Calculated properties

Compound; Symmetry; System; Theory; Remark; Volume [Å³/atom]
Y3FeIn5; P-62m, No. 189; -; SOGGA; not the ground state; 23
Pd6NiAg; P4/mmm, No. 123; uniaxial strain ∥ [001]: +1%; DFT-PBEsol; -; 14
ZnInN; P4/nmm; -; rev-vdW-DF2; -; 16
CdAlInS2Te2; C2; -; PET-OMat-S (machine-learned potential); -; 30